{"compound": "NaCo2InS4", "space_group": "P-3m1", "method": "DFT (r2SCAN)", "density [g/cm³]": 4.05, "energy above competing phases [meV/atom]": 46, "cohesive energy [eV/atom]": 3.86}